Task: estimate the DFT (LDA) result for the N_O defect (site 4 of 5) in Zn₄MgO₅ (R3m) (20% N-doped) (remark: doubtful).
Answer: net magnetic moment of the simulation cell (spin only) 0.149 μ_B and maximum site-projected spin moment 0.079 μ_B

Q: What does DFT-r2SCAN give for the V_O⁰ defect (site 2 of 3) in RuLaBa₂O₆ (P-1) (cell size N_atoms = 30) (remark: not the ground state)?
A: The net magnetic moment of the simulation cell (spin only) is 7 μ_B and the maximum site-projected spin moment is 1.553 μ_B.

Task: estimate the DFT-r2SCAN result for the B_Si defect in wadsleyite (dimagnesium silicate) (1/4 substitution).
Answer: net magnetic moment of the simulation cell (spin only) 1 μ_B and maximum site-projected spin moment 0.484 μ_B

Q: What does SCAN+rVV10 give for Cd substituting for Tl in Tl2ReCl6 (Fm-3m) (1 in 8) (remark: not the ground state)?
A: The net magnetic moment of the simulation cell (spin only) is 11 μ_B and the maximum site-projected spin moment is 2.359 μ_B.

Q: What does DFT-PBEsol give for the Se_Br defect in a sheet of LaBrI₂ (1/8 substitution)?
A: The net magnetic moment of the simulation cell (spin only) is 1 μ_B and the maximum site-projected spin moment is 0.541 μ_B.

Task: estimate the BEEF-vdW result for the As_O defect in nickel monoxide (R-3m) (1/14 substitution) (remark: doubtful).
Answer: net magnetic moment of the simulation cell (spin only) 0.070 μ_B and maximum site-projected spin moment 1.338 μ_B

Q: What does vdW-DF2 give for the In_Sn defect in zinc hexafluorostannate (R-3) (1/4 substitution)?
A: The net magnetic moment of the simulation cell (spin only) is 1 μ_B and the maximum site-projected spin moment is 0.096 μ_B.

Q: What does DFT-PBEsol give for the Oᵢ⁰ defect in Al₅Mn (P-62m) (cell size N_atoms = 36) (remark: doubtful: the moment doesn't fit the electron count, so bands are partly filled on this k-mesh)?
A: The net magnetic moment of the simulation cell (spin only) is 0.504 μ_B and the maximum site-projected spin moment is 0.519 μ_B.

Q: What does DFT-PBEsol give for the Ge_As defect in Ag₃K₃As₂ (R-3m) (1/8 substitution)?
A: The net magnetic moment of the simulation cell (spin only) is 0.997 μ_B and the maximum site-projected spin moment is 0.188 μ_B.

Q: What does DFT (LDA) give for Ag substituting for Mn in MnGaGe (P4/nmm) (1 in 8) (remark: doubtful)?
A: The net magnetic moment of the simulation cell (spin only) is 6.96 μ_B.

Task: estimate the DFT-PBEsol result for the Si_N defect (site 3 of 4) in InScY₆N₈ (P2/m) (1/16 substitution).
Answer: net magnetic moment of the simulation cell (spin only) 1 μ_B and maximum site-projected spin moment 0.203 μ_B

Task: estimate the WC result for the Sn_W defect (6-fold site) in α-W₂La₂O₉ (1/4 substitution).
Answer: net magnetic moment of the simulation cell (spin only) 2 μ_B and maximum site-projected spin moment 0.617 μ_B

Task: estimate the DFT-r2SCAN result for Bi substituting for Ir (site 2 of 2) in FeIr3 (P4/mmm) (1 in 24) (remark: doubtful).
Answer: net magnetic moment of the simulation cell (spin only) 0.755 μ_B

Q: What does DFT-PBEsol give for the Te_Cl defect in rocksalt silver monochloride (Fm-3m) (3.7% Te-doped) (remark: doubtful)?
A: The net magnetic moment of the simulation cell (spin only) is 0.987 μ_B and the maximum site-projected spin moment is 0.170 μ_B.

Task: estimate the rVV10 result for the Ta_As defect (6-fold site) in alpha-arsenic(III) telluride (1/12 substitution) (remark: doubtful).
Answer: net magnetic moment of the simulation cell (spin only) 0.243 μ_B and maximum site-projected spin moment 0.114 μ_B

Q: What does DFT-PBEsol give for the Pt_Rh defect in RhKO₂ (R-3m) (1/7 substitution)?
A: The net magnetic moment of the simulation cell (spin only) is 0.999 μ_B and the maximum site-projected spin moment is 0.441 μ_B.

Q: What does DFT-PBEsol give for the W_Mg defect in akimotoite (magnesium metasilicate) (1/14 substitution)?
A: The net magnetic moment of the simulation cell (spin only) is 2 μ_B.

Q: What does DFT-r2SCAN give for the Nᵢ⁰ defect in Ac₂NOCl (P3m1) (cell size N_atoms = 30)?
A: The net magnetic moment of the simulation cell (spin only) is 1 μ_B and the maximum site-projected spin moment is 0.245 μ_B.

Q: What does r²SCAN+rVV10 give for V substituting for Pt in CuPtF6 (P-1) (1 in 6) (remark: doubtful)?
A: The net magnetic moment of the simulation cell (spin only) is 5 μ_B and the maximum site-projected spin moment is 0.782 μ_B.

Task: estimate the DFT-PBEsol result for the As_P defect (site 1 of 2) in V₂SrP₄O₁₄ (P-1) (1/8 substitution).
Answer: net magnetic moment of the simulation cell (spin only) 8 μ_B and maximum site-projected spin moment 1.605 μ_B

Task: estimate the revTPSS result for the Cuᵢ⁰ defect in MnKSbCl₆ (P312) (cell size N_atoms = 27).
Answer: net magnetic moment of the simulation cell (spin only) 14 μ_B and maximum site-projected spin moment 4.484 μ_B

Task: estimate the mBEEF result for the V_I⁰ defect in Mn₂Cl₂BrI (Cm) (cell size N_atoms = 24).
Answer: net magnetic moment of the simulation cell (spin only) 1 μ_B and maximum site-projected spin moment 4.567 μ_B

Task: estimate the DFT-r2SCAN result for the P_Si defect in ε-iron monosilicide (1/16 substitution) (remark: doubtful: the moment doesn't fit the electron count, so bands are partly filled on this k-mesh).
Answer: net magnetic moment of the simulation cell (spin only) 15.96 μ_B and maximum site-projected spin moment 1.419 μ_B

Task: estimate the r²SCAN+D3(BJ) result for Ga substituting for Si in Cs2SiH6 (Fm-3m) (1 in 8).
Answer: net magnetic moment of the simulation cell (spin only) 1 μ_B and maximum site-projected spin moment 0.115 μ_B